Task: estimate the r2SCAN with semicore states result for a Zn atom (bonded to 3 O at 1.88 to 1.89 Å) in amorphous InGaZnO4 (defect-free, quenched sample 3) (remark: such values missed their lab check; a learned potential made the glass).
Answer: C_Q(⁶⁷Zn) 53.2 MHz